r2SCAN gives the (11-20) surface of SrPdF6 in R-3m (3.6 Å film) a conduction band minimum below the vacuum level of 6.13 eV.

LDA predicts that Y3Co2Zn in P4/mmm (remark: doubtful: it includes the strain energy of another functional's geometry) has a heat of formation of -0.19 eV atom⁻¹.

vdW-DF3-opt2 gives a neutral mercury vacancy defect (Vac_{Hg}) (site 2 of 3) in Hg3ZnSe2Te2 in Pm, No. 6 (supercell size: 32 atoms, reference: pure elements) a defect formation energy of 0.62 eV.

TASK gives a 2D form of Si2Te3 a workfunction of 4.40 eV.

PET-MAD-S 1.6 (machine-learned potential) predicts that tellurium-site phosphorus (P_{Te}) in WC-type ZrTe (site fraction 1/18) has a substitution energy of -0.50 eV.

LAK gives Ca4Cd3HgGe4 in I-42m (remark: doubtful: it includes the strain energy of another functional's geometry) a ΔH_mix relative to CaHgGe (P4/nmm) and CaCdGe (P4/nmm) of -1.643 meV atom⁻¹.

PBEsol predicts that hafnium iron boride (HfFeB4) in Cmmm, No. 65 has a heat of formation of -0.72 eV atom⁻¹.

r2SCAN gives cesium zinc silicide (Cs2ZnSi) in Cmcm, No. 63 a volume of 38.1 Å^3/atom.

HSE06 gives Ca4Pb6As6O24BrCl in P-3 a computed band gap of 4.67 eV.

r²SCAN+SOC gives the (11-20) face of lanthanum tantalum silicide (LaTaSi3) in P63/mmc, No. 194 (film thickness 9.3 Å) a near-Fermi-level density of states (DOS, window half-width ≈ 0.2 eV) of 0.648 states/eV per atom.

OFR2 gives Bi substituting for Mg in MgO2 in Pa-3 (1 in 16) a substitution energy of 4.92 eV.

r²SCAN+SOC predicts that ordered CdS0.25Se0.75 (010) in C2/m, No. 12 (film thickness 5.9 Å) has a workfunction of 5.02 eV.